a mean-field microkinetic model on rev-vdW-DF2 (worse than guessing on published processes) gives thermal ALD of Ru on Ru(0001) from RuCl4, then H2 (doses: 10 Pa for 2 s then 100 Pa for 10 s, with 5 s purges) (remark: this model missed its lab check; by-products leave only because the model's crowding weakens their binding; unlimited, CVD-like growth from an endless supply of gas) a net number of Ru atoms deposited per unit area per cycle at 300 °C of 2.4 atoms/nm².
a mean-field microkinetic model on r2SCAN+rVV10//rev-vdW-DF2 (worse than guessing on published processes) predicts that thermal ALD of RuSi on Ru/Si-terminated CsCl-type RuSi(110) from Ru(tmm)(CO)3, then Si3H8 (doses: 10 Pa for 2 s then 100 Pa for 10 s, with 5 s purges, tmm: trimethylenemethane) (remark: this model missed its lab check; the model has no sink for the precursor's carbon, so any that stays limits growth; no growth of RuSi, with solid SiC favoured; that may be false, as this functional puts deposition too far uphill; not yet steady) has a net number of Ru atoms deposited per unit area per cycle at 200 °C of 0.00 atoms/nm², a net number of Si atoms deposited per unit area per cycle at 200 °C of 0.0052 atoms/nm², a net number of Ru atoms deposited per unit area per cycle at 300 °C of 0.00 atoms/nm², a net number of Si atoms deposited per unit area per cycle at 300 °C of 0.00 atoms/nm², a net number of Ru atoms deposited per unit area per cycle at 400 °C of 0.00 atoms/nm² and a net number of Si atoms deposited per unit area per cycle at 400 °C of 0.0065 atoms/nm².